When neutral C in an interstitial position in Cu1 In2 Pt9 in P4/mmm (calculated in a cell of 24 atoms) is calculated with DFT-LDA, the density of states within about 0.4 eV of the Fermi energy is 0.721 states/eV per atom. When Ag substituting for Mo in A15 Mo3Si in Pm-3n (1 in 24) is calculated with GGA-PBEsol (remark: doubtful: the average over energy may be far from the value at the Fermi level itself, and can even change the other way), the density of states within about 0.4 eV of the Fermi energy is 0.520 states/eV per atom. We ran PBEsol+DMFT on a Ga-on-Zn substitution in Co2 Y2 Zn1 in P4/mbm (1-in-6 replacement) and found that its max. long-lived d moment (PM state) is 0.344 μ_B and its largest instantaneous d-shell magnetic moment is 1.456 μ_B. When Ag1 In3 Sb2 Te2 in P-4m2 is calculated with GGA-PBEsol, the incompressibility is 43 GPa. We ran r2SCAN+rVV10+SOC on a Pb-on-Ta substitution in Mo6 Ta1 in R-3 (1-in-5 replacement) (remark: doubtful: it includes the strain energy of another functional's geometry) and found that its substitutional energy is 2.90 eV. When a (111)-oriented slab of CmPd3 (thickness ≈ 7 Å, Pb substituted for the outermost Cm) is calculated with HISS, the spin polarization around the Fermi energy is 6.55 % and the largest local magnetic moment (spin contribution) is 6.786 μ_B. When Pt3 Ta2 Ti3 in Cmmm is calculated with HSE06 hybrid DFT, the calculated bandgap is 0.00 eV. When Ga substituting for Sn (7-fold site) in Pd2NiSn4 in R-3m (1 in 16) is calculated with PET-OMAD-S (machine-learned potential), the substitutional energy is -0.12 eV. We ran GGA-PBEsol on a Sn-on-Zr substitution (site 4 of 4) in C1 N4 V1 Zr4 in Cm (1-in-12 replacement) and found that its substitutional energy is 6.28 eV. We ran OFR2 on a neutral Sc vacancy in Sc2SbTe in R-3m (28-atom cell, from the pure elements) (remark: doubtful: it includes the strain energy of another functional's geometry) and found that its formation enthalpy is 1.27 eV. When the In1 Mg5 Pt6 (0 0 1) surface in Immm (t_film = 18.8 Å) is calculated with DFT-LDA, the workfunction is 4.12 eV. We ran HSE06 hybrid DFT on the Ba1 Cr1 O4 (1 1 0) surface in I41/amd (t_film = 5.6 Å) and found that its ⟨d_NN⟩ is 1.802 angstrom, its film thickness t from the outermost nuclear positions is 4.600 angstrom and its min. internuclear distance is 1.612 angstrom. We ran GGA-PBEsol on B20 PtAl and found that its mean atomic volume is 14.5 Å³/atom. When the (001) surface of Y2Al in Pnma (18.7 Å film) is calculated with r2SCAN meta-GGA, the workfunction is 3.38 eV. When Ag3 Al3 Co1 Ti1 in P2 is calculated with MACE-MPA-0 (machine-learned potential), the mean atomic volume is 15.6 Å³/atom. We ran HSE06 hybrid DFT on a neutral missing Cd atom (site 2 of 5) in Cd5 Mg1 S1 Te5 in P3m1 (calculated in a cell of 36 atoms) (remark: doubtful) and found that its net μ_spin per cell is 0.001 μ_B. When Ac2 O3 in P-3m1 is calculated with HISS, the calculated widest DOS gap near the Fermi level E_F is 5.717 eV and the calculated E_gap (HOMO-LUMO) is 5.717 eV. When NiPdAuZn3 in I4/mmm is calculated with HSE06 hybrid DFT, the incompressibility is 140 GPa. We ran r2SCAN meta-GGA on a Gd-on-La substitution in Cu1 In3 La3 Pt2 in P31m (1-in-9 replacement) and found that its substitutional energy is 0.13 eV. When Pb substituting for Al (site 6 of 6) in Al6N2P3As in Cm (1 in 18) is calculated with r2SCAN+rVV10, the substitutional energy is 3.47 eV. We ran GGA-PBEsol on the F6 Pb1 Zr1 (1 1 0) surface in Cmme (t_film = 6.2 Å) and found that its valence band maximum below the vacuum level is 8.13 eV. When a Ga-on-Al substitution in L21 TiCu2Al (1-in-8 replacement) is calculated with HSE06 hybrid DFT, the density of states within about 0.4 eV of the Fermi energy is 0.332 states/eV per atom. We ran DFT-LDA on a Cr-on-Mn substitution in Heusler MnCo2Ge (Cr doping level: 25%) and found that its density of states within about 0.4 eV of the Fermi energy is 0.618 states/eV per atom, its spin polarization around the Fermi energy is 33.79 %, its net μ_spin per cell is 18.99 μ_B and its largest local magnetic moment (spin contribution) is 2.911 μ_B. We ran GGA-PBEsol on a P-on-C substitution (next to 3 Mo and 1 Si) in C3 Mo1 Si2 in P63mc (1-in-24 replacement) and found that its density of states within about 0.4 eV of the Fermi energy is 0.332 states/eV per atom.